{"compound": "ordered Sn0.5Ge0.5C", "space_group": "Cmmm", "method": "HSE06", "remark": "doubtful: it includes the strain energy of another functional's geometry", "enthalpy of mixing ΔH_mix from the P42/mnm end members GeC and SnC [meV atom⁻¹]": 39.04}